Calculated properties

| compound | system | theory | remark | result |
|---|---|---|---|---|
| planar-constrained hexagonal h-GaN with 8.33% of the cations replaced by Gd | pinned to the wurtzite polymorph's (0001) surface mesh, biaxial in-plane strain of -2%, cation disorder from a single Ga44Gd4N48 SQS | HSE06 on r2SCAN+rVV10 geometries | this method missed its lab check; 4f levels left out | computed energy gap (counting any defect levels) 2.93 eV |
| HfO2:Y,F (Pbcn, Y cation fraction 6.25%, F anion fraction 3.12%) | fully relaxed, single Hf30Y2O62F2 SQS | r2SCAN | not checked against measurements | computed energy gap (counting any defect levels) 5.33 eV |
| Al,F-codoped polar orthorhombic ZrO2 (Pca2₁) with Al on 3.12% of cation sites and F on 1.56% of anion sites | fully relaxed, single Zr31AlO63F SQS | PBEsol | not checked against measurements | computed energy gap (counting any defect levels) 3.90 eV |
| anatase phase of TiO2 | biaxially strained (112) film, ε = -2%, space group C2/c | DD-PBE0 on r2SCAN+rVV10 geometries | not checked against measurements | computed energy gap 3.47 eV |
| Mg/Nb co-doped rocksalt GaN with 25% Mg and 12.5% Nb on the cation sites | fully relaxed, single Ga30Mg12Nb6N48 SQS | r2SCAN | the same calculation in HSE06 missed its lab check | computed energy gap (counting any defect levels) 1.92 eV |
| Zr-substituted wurtzite Al0.75Sc0.25N (cation-site fraction 6.25%) with compensating cation vacancies (cation-site fraction 2.08%) | unstressed, one Al32Sc12Zr3N48 SQS, +P to −P along the lowest unconstrained path located, 48 f.u. switched | HSE06 on r2SCAN+rVV10 geometries | - | computed energy gap (at the transition state) 3.51 eV |
| t-Hf0.5Zr0.5O2:Mg (P42/nmc) with 3.12% Mg on the cation sublattice and 1.56% charge-compensating V_O on the O sublattice | film constrained in plane to the (111) net of the polar phase, biaxially strained by -3%, own lowest-energy orientation, alloy modeled by one Zr16Hf15MgO63 SQS | HSE06 on r2SCAN+rVV10 geometries | not checked against measurements; the tetragonal cell is distorted, and is tetragonal only on average | computed energy gap (counting any defect levels) 5.37 eV |
| Hf0.5Zr0.5O2 in space group Pca2₁ (No. 29) | (011) epitaxial film, +3% biaxial strain, alloy modeled by one Hf16Zr16O64 SQS | r2SCAN | not checked against measurements | computed energy gap 4.60 eV |
| wurtzite AlN with Y on 25% of the cation sites | stress-free, one quasi-random Al36Y12N48 cell | HSE06 on r2SCAN+rVV10 geometries | this method missed its lab check | computed energy gap (counting any defect levels) 4.14 eV |
| Ga,F-codoped polar orthorhombic ZrO2 (Pca2₁) with Ga on 3.12% of cation sites and F on 1.56% of anion sites | fully relaxed, single Zr31GaO63F SQS | HSE06 on r2SCAN+rVV10 geometries | not checked against measurements | computed energy gap (counting any defect levels) 5.56 eV |
| orthorhombic antipolar HfO2 (space group No. 61, Pbca) containing lanthanum on 12.5% and niobium on 12.5% of its cation sites | fully relaxed, single Hf24La4Nb4O64 SQS | PBEsol | not checked against measurements | computed energy gap (counting any defect levels) 2.67 eV |
| Mg-alloyed layered hexagonal ZnO (buckling fixed at zero) with an overall Mg cation fraction of 25% and doped and undoped layers alternating along the c axis | unstrained Zn36Mg12O48 supercell | HSE06 on r2SCAN+rVV10 geometries | this method missed its lab check | computed energy gap (counting any defect levels) 2.90 eV |